First-principles data

r²SCAN run on Cs₂K₂OsO₄ (#12) finished: mean electron mass = 3.70 electron masses
r²SCAN run on SrZr₄N₆ (#63) finished: mean electron mass = 0.85 electron masses
r²SCAN run on K₂FeP₂S₆ (#14) finished: mean electron mass = 29.00 electron masses
r2SCAN+rVV10 run on Li₂PtBr₆ (#162) finished: mean electron mass = 2.60 electron masses
r²SCAN run on MgHgZn₂S₄ (#121) finished: mean electron mass = 0.22 electron masses
r²SCAN run on Ag3ClF4 (Cc) finished: mean electron mass = 2.00 electron masses
r²SCAN run on Sr₂Ag₃US₆ (#12) finished: mean electron mass = 3.90 electron masses
r²SCAN run on Cd₃GeO₅ (#129) finished: mean electron mass = 0.22 electron masses
r²SCAN run on BiNb₃(PO₄)₆ (#146) finished: mean electron mass = 7.30 electron masses
r²SCAN run on Ra2Al2O5 (Ima2) finished: mean electron mass = 0.37 electron masses
r²SCAN run on Er2P3N7 (P-421m) finished: mean electron mass = 0.67 electron masses
r2SCAN+U run on CaY₂VO₆ (#1) finished: mean electron mass = 16.00 electron masses
r²SCAN run on DyTmCu₂O₄ (#164) finished: mean electron mass = 0.77 electron masses
r²SCAN run on K₃BiO₄ (#2) finished: mean electron mass = 0.69 electron masses
r2SCAN+rVV10 run on C₇H₈N₂O₃S (#2) finished: mean electron mass = 10.00 electron masses
r2SCAN+rVV10 run on Er₅C₂Br₉ (#14) finished: mean electron mass = 6.40 electron masses
r²SCAN run on KPbVO₄ (#62) finished: mean electron mass = 4.70 electron masses
r²SCAN run on Fr₂PbF₄ (#139) finished: mean electron mass = 0.70 electron masses
r2SCAN+U run on AlCrO3 (R-3) finished: mean electron mass = 6.00 electron masses
r2SCAN+U run on Na2CoP2O7 (P42/mnm) finished: mean electron mass = 27.00 electron masses
r²SCAN run on Y₂Ti₄O₁₁ (#15) finished: mean electron mass = 11.00 electron masses
r2SCAN+rVV10 run on Ba₂Cu₂Te₂S (#12) finished: mean electron mass = 0.53 electron masses
r2SCAN+rVV10 run on C₁₆H₁₉IO₃S (#2) finished: mean electron mass = 3.10 electron masses
r²SCAN run on Cs₄CdZnPb₂ (#12) finished: mean electron mass = 0.45 electron masses
r2SCAN+U run on Rb₂CuCoCl₆ (#12) finished: mean electron mass = 2.10 electron masses
r2SCAN+U run on Cr₈O₂₁ (#2) finished: mean electron mass = 22.00 electron masses
r2SCAN+rVV10 run on InF₄ (#12) finished: mean electron mass = 4.20 electron masses
r²SCAN run on K₂PbP₄O₁₂ (#82) finished: mean electron mass = 3.00 electron masses
r2SCAN+U run on Na₂CaMoF₈ (#47) finished: mean electron mass = 2.00 electron masses
r²SCAN run on Ba₂PbAs₂O₆ (#166) finished: mean electron mass = 1.10 electron masses
r²SCAN run on 2H-AgInO₂ finished: mean electron mass = 0.33 electron masses
r²SCAN run on AgTaF₆ (#148) finished: mean electron mass = 4.20 electron masses